(0001) NiGeO3 surface (R-3, rhombohedral), thickness t = 4.5 Å; HSE06; maximum site-projected spin moment: 1.663 μB
K2NiF4-type Ca2SiO4 (I4/mmm), (001) surface, 17.4 Å film; HISS; calculated electronic band gap: 4.73 eV
Zr4Ag (I4/mmm), Au substituting for Ag, 1 in 5; HSE03; DOS near EF (about ±0.4 eV): 0.875 states/eV per atom
Ba2WO5 (Pnma, orthorhombic), cesium substituting for barium (site 1 of 2), 1-in-8 replacement; r2SCAN; total magnetic moment per cell: 1 μB; maximum site-projected spin moment: 0.274 μB
Y2SSe2 (Cmcm); r2SCAN; lattice parameter a: 3.970 Å; cell length b: 13.07 Å; unit-cell parameter c: 9.533 Å
ZrTi3V8N4 (I4mm, tetragonal); PBEsol; volume: 11.8 Å³/atom
Ba2CaCu2ZnO6 (P4/mmm, tetragonal); r2SCAN; enthalpy of formation: -1.99 eV atom⁻¹
(110) LaYPt2 surface (Amm2, orthorhombic), thickness t = 10.2 Å; HSE06; workfunction: 3.02 eV
TiMo3STe7 (Pm, monoclinic), neutral tellurium monovacancy (site 7 of 7), 24-atom host supercell; r2SCAN+rVV10; DOS near EF (about ±0.4 eV): 0.492 states/eV per atom
SrSc2In3 (P4/mmm, tetragonal), lead substituting for indium (14-fold site), 1-in-12 replacement; TM; DOS near EF (about ±0.4 eV): 0.753 states/eV per atom
PtPd14Bi (Amm2, orthorhombic), neutral palladium monovacancy (site 6 of 7), 32-atom supercell, elemental reference states; r2SCAN; energy of formation: 0.68 eV
Ti2Pt2AlSb (I-42d, tetragonal); PBEsol; absorption edge at α = 10 μm⁻¹: 1.411 eV; reflectance at 589 nm: 57.64 %; n at 589 nm: 4.513; imaginary part of the refractive index at 589 nm: 3.496; n at 193 nm: 1.623; imaginary part of the refractive index at 193 nm: 2.292
Zn2PN3 (Cmc21), Ni substituting for P, 12.5% Ni; r2SCAN-L; total magnetic moment per cell: 1 μB; maximum site-projected spin moment: 0.508 μB
η-carbide Nb3Cr3C, vanadium substituting for chromium (6-fold site), 1-in-12 replacement; HSE06 (remark: doubtful: the average over energy may be far from the value at the Fermi level itself, and can even change the other way); DOS near EF (about ±0.4 eV): 0.375 states/eV per atom
ilmenite CdSnO3 (R-3, rhombohedral); HSE06; calculated largest energy gap near the Fermi level: 2.836 eV; calculated occupied-unoccupied gap: 2.836 eV; vs lab value: band gap 3.07 eV (ilmenite)
CoAgAl2 (P-3m1, trigonal); EAM (force field) (remark: doubtful: it relaxed to a cell whose proportions differ from the given one's by over 8%); polycrystalline shear modulus in the Voigt-Reuss-Hill approximation: 37.43 GPa; isotropic Young's modulus in the Voigt–Reuss–Hill (VRH) scheme: 100.8 GPa; single-crystal elastic constant C11: 187.8 GPa; single-crystal elastic constant C12: 99.78 GPa; single-crystal elastic constant C13: 71.07 GPa; single-crystal elastic constant C33: 140.6 GPa
Sc7CoBr12 (R-3, rhombohedral), hafnium substituting for scandium (next to 5 Br and 1 Co), doped with 14.3% hafnium; PBEsol; calculated largest energy gap near the Fermi level: 1.294 eV; calculated occupied-unoccupied gap: 0.195 eV
(010) AgSbSe surface (Pnma, orthorhombic), thickness t = 6.4 Å; PBEsol; electron affinity: 4.30 eV
BaSrBiSbO6 (R3, rhombohedral), rubidium substituting for barium, 1-in-4 replacement; HSE06; calculated occupied-unoccupied gap: 0.000 eV
(100) U2Ni2In surface (P4/mbm, tetragonal), thickness t = 7.4 Å; PET-OMat-S (machine-learned potential); γ_surf: 1.43 J/m²
Ta5AlSi2 (Fmmm, orthorhombic), indium substituting for aluminum, 1-in-4 replacement; r2SCAN+SOC; ΔE_sub: 1.32 eV
(001) Zr2CoGe surface (P21/m, monoclinic), thickness t = 13.7 Å; r2SCAN; DOS near EF (about ±0.2 eV): 0.799 states/eV per atom
Zr2GaN (R3m), (11-20) surface, 6.4 Å film; PBEsol; DOS near EF (about ±0.2 eV): 0.697 states/eV per atom
CaMg2Pd9 (P4/mmm, tetragonal), neutral palladium monovacancy (site 2 of 4), 24-atom host supercell; r2SCAN; average outward breathing displacement of the defect's nearest neighbours: -0.034 Å; largest host-atom relaxation distance: 0.070 Å
Ca2SnSiO6 (C2/m, monoclinic); B3LYP (remark: doubtful: the cell and its end members may not have kept one structure); energy relative to the composition-weighted average of CaSnO3 and CaSiO3 in their Cmcm forms: 47.29 meV per atom
Rh5Sn7 (I4mm, tetragonal), neutral tin on the rhodium site (10-fold site), 36-atom host supercell; HISS; DOS near EF (about ±0.4 eV): 0.262 states/eV per atom
AgGa2AsSe2 (I-4m2), (100) surface, 8.0 Å film; PBEsol; γ_surf: 0.46 J/m²
La2PdZn (P21/m, monoclinic), neutral lanthanum monovacancy (next to 3 Pd and 4 Zn), 32-atom supercell, elemental reference states; PBEsol; energy of formation: 2.24 eV
InGa2Al2Sb5 (Cm, monoclinic); PET-OMAD-S (machine-learned potential); polycrystalline shear modulus in the Voigt-Reuss-Hill approximation: 24.99 GPa; isotropic Young's modulus in the Voigt–Reuss–Hill (VRH) scheme: 63.85 GPa; Hill-averaged Poisson ratio: 0.277; empirical-model Hv: 3.774 GPa; longitudinal wave speed cL in a polycrystal: 3.990 km s⁻¹; isotropic aggregate VS: 2.215 km s⁻¹
Pd5Al3 (P63/mcm, hexagonal), neutral xenon interstitial defect, 32-atom host supercell; r2SCAN; largest host-atom relaxation distance: 3.225 Å
Ba3Au3Ag2 (Cmcm), (110) surface, 8.8 Å film; HSE03; DOS near EF (about ±0.2 eV): 0.540 states/eV per atom
Mn2Ge, (10-10) thin film, approximately 14 Å thick, with Ti on the outermost Mn sites; BLYP; DOS near EF (about ±0.2 eV): 0.960 states/eV per atom; spin polarization ratio near the Fermi energy: -18.05 %; maximum site-projected spin moment: 2.383 μB